Computed values

At the r²SCAN level, Si: silicon with 1 As, 1 F and 2 H added, and 2 Si removed, structure 2be13a shows an E − E_start of -1.83 eV.